Computed values

Within DFT (PBEsol), L10 NiFe (space group P4/mmm) (+1.6% uniaxial strain along [001]) is found to have a density of states within about 0.2 eV of the Fermi level of 0.645 states/eV per atom, a mean Fermi velocity of 4.557 10⁵ m/s, a spin polarisation near the Fermi level of -29.93 %, a largest spin moment on one atom of 2.525 μB, an energy relative to the unstrained cell of 1.882 meV/atom and a uniaxial stress, positive in tension of 3.523 GPa. Experimentally, unstrained Fe0.5Ni0.5 (alloy, Fm-3m) has an ordered moment of 2.54 μB (single crystal, for Fe, 300 K, disordered, neutron scattering).
Within DFT (r2SCAN), monoclinic Ta2Br (space group C2/m, no. 12) (fixed Ta2Cl cell) is found to have a density of states within about 0.2 eV of the Fermi level of 0.635 states/eV per atom and a mean Fermi velocity of 4.307 10⁵ m/s.
hexagonal MoVS4 (space group P-6m2, no. 187) was studied in DFT (r2SCAN), where its density of states within about 0.2 eV of the Fermi level equals 0.078 states/eV per atom, its spin polarisation near the Fermi level equals -39.75 % and its largest spin moment on one atom equals 0.988 μB.
Within DFT (PBEsol), rhombohedral WTiC2 (space group R-3m, no. 166) is found to have a density of states within about 0.2 eV of the Fermi level of 0.323 states/eV per atom and a mean Fermi velocity of 5.820 10⁵ m/s.
Within DFT (r2SCAN), tetragonal Sr2HfRuO6 (space group P4/mmm, no. 123) is found to have a density of states within about 0.2 eV of the Fermi level of 0.454 states/eV per atom.
Within DFT (PBEsol), hexagonal TaB2 (space group P6/mmm, no. 191) (fixed VB2 cell) is found to have a density of states within about 0.2 eV of the Fermi level of 0.235 states/eV per atom and a mean Fermi velocity of 11.06 10⁵ m/s.
rhombohedral Cd2BiCl (space group R3m, no. 160) (fixed Hg2BiCl cell) was studied in DFT (PBE), where its density of states within about 0.2 eV of the Fermi level equals 0.213 states/eV per atom.
monoclinic ordered Sn0.25Ge0.75Te (space group Pm, no. 6) (-2% equibiaxial strain in (001)) was studied in vdW-DF (remark: doubtful), where its density of states within about 0.2 eV of the Fermi level equals 0.057 states/eV per atom.
orthorhombic TaW (space group Cmmm, no. 65) (-2.25% strain along [001], no Poisson relaxation) was studied in DFT (PBE), where its density of states within about 0.2 eV of the Fermi level equals 0.710 states/eV per atom, its mean Fermi velocity equals 6.661 10⁵ m/s, its energy relative to the unstrained cell equals 10.29 meV/atom and its uniaxial stress, positive in tension equals -8.846 GPa.
Within PW91, rhombohedral Co3NiSi4 (space group R3, no. 146) is found to have a density of states within about 0.2 eV of the Fermi level of 0.391 states/eV per atom.
Within DFT (PBEsol), orthorhombic ZrTi2VSi4 (space group Pmm2, no. 25) (at 4 GPa) is found to have a density of states within about 0.2 eV of the Fermi level of 0.555 states/eV per atom.
tetragonal CoCu (space group P4/nmm, no. 129) was studied in AM05, where its density of states within about 0.2 eV of the Fermi level equals 0.952 states/eV per atom, its mean Fermi velocity equals 3.105 10⁵ m/s, its spin polarisation near the Fermi level equals -60.69 % and its largest spin moment on one atom equals 1.540 μB.
dhcp Al (at 6 GPa) was studied in DFT-LDA, where its density of states within about 0.2 eV of the Fermi level equals 0.380 states/eV per atom and its mean Fermi velocity equals 12.95 10⁵ m/s.
Within PBEsol+SOC, trigonal GeTaCSn (space group P3m1, no. 156) is found to have a density of states within about 0.2 eV of the Fermi level of 0.470 states/eV per atom and a mean Fermi velocity of 4.387 10⁵ m/s.
Within DFT (PBEsol), orthorhombic W3Re (space group Immm, no. 71) (uniaxial [001] strain of +1.5%) is found to have a density of states within about 0.2 eV of the Fermi level of 0.636 states/eV per atom, a mean Fermi velocity of 6.202 10⁵ m/s, an energy relative to the unstrained cell of 4.410 meV/atom and a uniaxial stress, positive in tension of 6.100 GPa.
Within AM05, tetragonal ordered Si0.5Ge0.5 (space group I-4m2, no. 119) is found to have a density of states within about 0.2 eV of the Fermi level of 0.362 states/eV per atom.
tetragonal RuCoNiSi6 (space group I4mm, no. 107) (at 4.5 GPa) was studied in DFT (PBEsol), where its density of states within about 0.2 eV of the Fermi level equals 0.345 states/eV per atom.
Within PW91, cubic LaB6 (space group Pm-3m, no. 221) is found to have a density of states within about 0.2 eV of the Fermi level of 0.130 states/eV per atom.
Within DFT (PBEsol), rhombohedral CoPd (space group R-3m, no. 166) (+2% strain along [0001], no Poisson relaxation) is found to have a density of states within about 0.2 eV of the Fermi level of 1.120 states/eV per atom, a mean Fermi velocity of 3.523 10⁵ m/s, a spin polarisation near the Fermi level of -72.95 %, a largest spin moment on one atom of 1.898 μB, an energy relative to the unstrained cell of 5.762 meV/atom and a uniaxial stress, positive in tension of 7.207 GPa. Measurements on unstrained CoPd (phase not stated) find an ordered moment of 2 μB (for Co, neutron diffraction).
hexagonal PbInNH2 (space group P-6m2, no. 187) was studied in TPSS (remark: doubtful), where its density of states within about 0.2 eV of the Fermi level equals 0.132 states/eV per atom.
Within DFT-LDA, tetragonal SrFeCO2 (space group P4/mmm, no. 123) (uniaxial [001] strain of +1.5%) is found to have a density of states within about 0.2 eV of the Fermi level of 0.435 states/eV per atom, a spin polarisation near the Fermi level of -12.04 % and a largest spin moment on one atom of 1.900 μB.
antifluorite K2OsBr6 (+2% strain along [001], no Poisson relaxation) was studied in DFT (PBEsol), where its density of states within about 0.2 eV of the Fermi level equals 0.537 states/eV per atom, its spin polarisation near the Fermi level equals -96.47 %, its largest spin moment on one atom equals 1.398 μB, its energy relative to the unstrained cell equals 0.734 meV/atom and its uniaxial stress, positive in tension equals 0.414 GPa.
cubic RbBiO3 (space group Pm-3m, no. 221) (-2.4% strain along [110], no Poisson relaxation) was studied in DFT (PBEsol) (remark: doubtful), where its density of states within about 0.2 eV of the Fermi level equals 0.392 states/eV per atom.
TiTaMo6 (space group P4/mmm) (+3% uniaxial strain along [100], other dimensions held) was studied in DFT (PBE), where its density of states within about 0.2 eV of the Fermi level equals 0.606 states/eV per atom, its energy relative to the unstrained cell equals 13.97 meV/atom and its uniaxial stress, positive in tension equals 9.480 GPa.